interstitial H in amorphous In-Ga-Sn oxide (In:Ga:Sn = 4:1:1), 155-atom sample no. 6, Fermi level at the conduction band minimum, against ½H2 | DFT-r2SCAN (remark: a learned potential made the glass; the activation energy is too high, to judge by measurements on In-Ga-Zn oxides) | combined formation (lowest) and long-range migration energy, E_f + Eb, in the +1 charge state -0.31 eV
H_i defect in amorphous In-Ge oxide, cation ratio In:Ge = 5:1, 155-atom cell, configuration 2, Fermi energy at the conduction band edge, ½H₂ reference | DFT-HSE06 (remark: a learned potential made the glass; the activation energy is too high, to judge by measurements on In-Ga-Zn oxides; corrected for the glass's own relaxation) | combined formation (lowest) and long-range migration energy, E_f + Eb, in the +1 charge state -0.42 eV
interstitial H in amorphous Ga-Zn oxide (Ga:Zn = 5:1), 174-atom sample no. 6, Fermi level at the conduction band minimum, against ½H2 | DFT-r2SCAN (remark: a learned potential made the glass; the activation energy is too high, to judge by measurements) | combined formation (lowest) and long-range migration energy, E_f + Eb, in the +1 charge state 0.77 eV
H_i defect in amorphous In-Ti oxide, cation ratio In:Ti = 5:1, 155-atom cell, configuration 3, Fermi energy at the conduction band edge, ½H₂ reference | DFT-r2SCAN (remark: a learned potential made the glass; the activation energy is too high, to judge by measurements on In-Ga-Zn oxides) | combined formation (lowest) and long-range migration energy, E_f + Eb, in the +1 charge state 0.20 eV
hydrogen interstitial (H_i) in amorphous In₂O₃, 180-atom cell, configuration 2, Fermi energy at the conduction band edge, ½H₂ reference | DD-PBE0 (remark: a learned potential made the glass; the activation energy is too high, to judge by measurements) | combined formation (lowest) and long-range migration energy, E_f + Eb, in the +1 charge state -0.24 eV
H at an interstitial site in amorphous In-Ga-Zn oxide (In:Ga:Zn = 10:1:1 at. ratio), averaged across samples, EF at the CBM, relative to half the H₂ energy | DD-PBE0 (remark: a learned potential made the glass; the activation energy is too high, to judge by measurements) | combined formation (lowest) and long-range migration energy, E_f + Eb, in the +1 charge state 0.02 eV
H_i defect in amorphous In-Si oxide, cation ratio In:Si = 14:1, 152-atom cell, configuration 3, Fermi energy at the conduction band edge, ½H₂ reference | DD-PBE0 (remark: a learned potential made the glass; the activation energy is too high, to judge by measurements on In-Ga-Zn oxides) | combined formation (lowest) and long-range migration energy, E_f + Eb, in the +1 charge state -0.02 eV
H_i defect in amorphous In-Si oxide, cation ratio In:Si = 5:1, 155-atom cell, configuration 4, Fermi energy at the conduction band edge, ½H₂ reference | DFT-HSE06 (remark: a learned potential made the glass; the activation energy is too high, to judge by measurements on In-Ga-Zn oxides) | combined formation (lowest) and long-range migration energy, E_f + Eb, in the +1 charge state 0.08 eV
H at an interstitial site in amorphous In-Sn-Zn oxide (In:Sn:Zn = 4:1:1 at. ratio), 150-atom cell, configuration 2, Fermi energy at the conduction band edge, ½H₂ reference | HISS (remark: a learned potential made the glass; the activation energy is too high, to judge by measurements on In-Ga-Zn oxides) | combined formation (lowest) and long-range migration energy, E_f + Eb, in the +1 charge state -0.04 eV
H at an interstitial site in amorphous In-Sn-Zn oxide (In:Sn:Zn = 1:1:1 at. ratio), 150-atom cell, configuration 3, Fermi energy at the conduction band edge, ½H₂ reference | HSE06 (relaxed in HSE06) (remark: a learned potential made the glass; the activation energy is too high, to judge by measurements on In-Ga-Zn oxides) | combined formation (lowest) and long-range migration energy, E_f + Eb, in the +1 charge state -0.15 eV
hydrogen interstitial (H_i) in amorphous InGaZnO₄, 168-atom cell, configuration 1, Fermi energy at the conduction band edge, ½H₂ reference | DFT-r2SCAN (remark: a learned potential made the glass; the activation energy is too high, to judge by measurements) | combined formation (lowest) and long-range migration energy, E_f + Eb, in the +1 charge state 0.13 eV
interstitial H in amorphous In-W-Zn oxide (In:W:Zn = 3:1:2), 155-atom sample no. 5, Fermi level at the conduction band minimum, against ½H2 | DFT-r2SCAN (remark: a learned potential made the glass; the activation energy is too high, to judge by measurements on In-Ga-Zn oxides) | combined formation (lowest) and long-range migration energy, E_f + Eb, in the +1 charge state 0.48 eV